compound; symmetry; method; remark; heat of formation [eV/atom]; observed
AlNb; #187; PET-OMat-S (machine-learned potential); -; -0.19; -
AlN4Sc2Y; #1; DFT-LDA; -; -2.17; -
PdSSe; #198; GGA-PBE; -; -0.21; -
ordered TiCl1.5Br1.5; #146; optB88-vdW; doubtful: it includes the strain energy of another functional's geometry; -1.77; -
rock salt AgCl; #225; PW91; -; -0.55; formation enthalpy = -127.07 kJ/mol (cerargyrite, 298 K)
LiInAg6O4; R-3m; GGA-PBEsol; -; -0.32; -
tetragonal Si2W; -; GGA-PBEsol; -; -0.45; formation enthalpy = -0.32089 eV/atom
GeSi7TaW3; #8; r2SCAN+SOC; doubtful: it includes the strain energy of another functional's geometry; -0.25; -